First-principles data

formula & space group & theory & remark & energy of mixing from AgCu2PS4 and AgCu2AsS4 in the Pmn21 structure [meV/atom] \\
\hline
Cu4Ag2AsPS8 & Pm & DFT (LDA) & doubtful: it includes the strain energy of another functional's geometry & 2.110 \\